{"compound": "InAlP2 (P-4m2) with Zn on 3.12% of the Al sites (3.4×10²⁰ cm⁻³)", "system": "ordered alloy, periodic array of neutral dopants, at the undoped r2SCAN lattice", "method": "r²SCAN", "remark": "the same calculation in HSE06 missed its lab check", "spin-orbit-induced change in the Drude effective mass of the dopant-free host with the same number of holes in rigid bands [%]": 3}
{"compound": "Cu(P(CH3)3)Cp adsorbed on Al/Cu-terminated η2-CuAl(001) (axes b < c < a)", "method": "detailed balance with unit sticking on r2SCAN+rVV10//rev-vdW-DF2", "remark": "the same calculation in rev-vdW-DF2 missed its lab check on binding energies", "base-10 logarithm of the desorption rate constant in s⁻¹ at 200 °C": -2.8, "base-10 logarithm of the desorption rate constant in s⁻¹ at 300 °C": 0.8, "base-10 logarithm of the desorption rate constant in s⁻¹ at 400 °C": 3.4}
{"compound": "Ga substituting for As near the interface of HfO2 on GaAs(110)", "system": "depth 3.1 Å into GaAs from interface 1 (top GaAs(110)/HfO2 interface), bonded to 4 Ga", "method": "HISS", "remark": "one site in one model; a metastable level in HSE06; the same calculation in HSE06 missed its lab check", "Fermi level position above the GaAs VBM where the stable charge state changes between +1 and 0 [eV]": 0.24, "Fermi level position above the GaAs VBM where the stable charge state changes between 0 and -1 [eV]": 1.04, "Fermi level position above the GaAs VBM where the stable charge state changes between -1 and -2 [eV]": 0.75}
{"compound": "InGaZnO4 (amorphous, surface OH: 6.9 nm⁻²)", "system": "band of the bend of OH bonded to Ga and In (mixed with the bend of OH bonded to two Zn; the 3rd highest in wavenumber of 4 such; one mode per cell) at the reacting site after the step O-H* + O-WF5* → (O)2WF4* + HF (earlier: WF6 binds at O-H and loses F as HF), computational cell 1.2 nm² in area", "method": "r2SCAN+rVV10", "remark": "not checked against measurements; one small patch, and a learned potential made the glass; the product may have lower forms", "infrared band strength per cell for out-of-plane polarisation [km/mol]": 0.2}
{"compound": "orthorhombic ZrO2", "space_group": "Pca2_1, orthorhombic", "system": "polar o-phase (b < c < a setting), uniaxial tensile stress along [010], lateral stresses relaxed", "method": "HSE06 on r2SCAN geometries", "remark": "on a coarse k-mesh that may miss the band edges", "Eg at the highest stress reached with r2SCAN [eV]": 4.78}
{"compound": "regular Si-Si bond with added H and F near the interface of SiO2 on Si0.75Ge0.25(001) strained to Si", "system": "1.6 Å from interface 1 on the Si0.75Ge0.25 side", "method": "r²SCAN", "remark": "one site in one model; shallow levels aren't counted; its depth differs with its charge", "charge state stable throughout the band gap of Si0.75Ge0.25 [e]": 0.00}
{"compound": "bare Ge(100) slab with p(2×2) dimer buckling", "system": "O atom (bonded to C and Si; one of 3 alike) of intact adsorbed Si(OEt)4, adsorbed at a surface density of 0.78 × 10¹⁴ per cm²", "method": "r2SCAN ΔSCF on r2SCAN+rVV10 geometries", "remark": "its lab check passed, but had no case like this", "O 1s core-level binding energy (CLBE, from the surface's pre-adsorption vacuum level, aligned to one measured peak) [eV]": 537.64}
{"compound": "tetragonal (P42/nmc) Hf0.75Zr0.25O2:Mg with Mg at a cation-site fraction of 3.12% and compensating V_O at an O-site fraction of 1.56%", "system": "fully relaxed, single Hf23Zr8MgO63 SQS", "method": "DFT-LDA", "remark": "the same calculation in r2SCAN+rVV10 missed its lab check; functionals disagree widely", "εr^S (static, mean)": 48.3, "lowest principal low-frequency permittivity at constant strain, electronic plus ionic": 19.7, "intermediate principal clamped static permittivity ε^S": 62.1, "highest principal component of the static clamped-strain permittivity": 63.3}